Calculated properties

tetragonal Cd1 Pb4 S5(100) surface (No. 87), 9.2-Å-thick slab / LDA (remark: doubtful: it includes the strain energy of another functional's geometry) / E_surf 0.48 J/m2
tetragonal Cd1 Ge1 N2(110) surface (No. 122), 3.5-Å-thick slab / r2SCAN+D3(BJ) / E_surf 1.64 J/m2
hexagonal Ge2 Ru3 Sc3 Si1(10-10) surface (No. 189), 12.0-Å-thick slab / r2SCAN / E_surf 2.09 J/m2
rhombohedral K1 Sc1 Se2(11-20) surface (No. 166), 5.9-Å-thick slab / HSE06 / E_surf 0.59 J/m2
tetragonal Al1 In2 Te4(101) surface (No. 121), 5.7-Å-thick slab / PBEsol / E_surf 0.21 J/m2
Ir2Rh (I41/amd), (001) surface, 17.2 Å film / PBEsol / E_surf 3.07 J/m2
hexagonal Cr1 Mo2 N4 W1(11-20) surface (No. 187), 5.6-Å-thick slab / PET-OMat-S (machine-learned potential) / E_surf 2.01 J/m2
orthorhombic Ag2 S3(100) surface (No. 43), 6.0-Å-thick slab / WC (remark: doubtful: it includes the strain energy of another functional's geometry) / E_surf 0.43 J/m2
cubic H6 Li1 Na2 Rh1(110) surface (No. 225), 10.2-Å-thick slab / HSE06 / E_surf 0.52 J/m2
Sc2In3N5 (R3m), (11-20) surface, 3.5 Å film / HSE06 / E_surf 1.35 J/m2
hexagonal Fe1 Ga3 Sc3 Sn2(10-10) surface (No. 189), 6.0-Å-thick slab / PBEsol / E_surf 1.05 J/m2
rock-salt CeO(001) surface, 9.8-Å-thick slab / GAM / E_surf 0.77 J/m2
Sc3Au2Ga4 (C2/m), (001) surface, 7.3 Å film / HSE06 (remark: doubtful: it includes the strain energy of another functional's geometry) / E_surf 1.15 J/m2
Rh4Pd (Immm), (001) surface, 6.7 Å film / r2SCAN+D3(BJ) / E_surf 3.10 J/m2
tetragonal ordered LaP0.2Sb0.8(110) surface (No. 139), 12.7-Å-thick slab / r2SCAN+D4 / E_surf 0.60 J/m2
monoclinic Br4 I2 K2 Te1(001) surface (No. 12), 19.3-Å-thick slab / HSE06 / E_surf 0.04 J/m2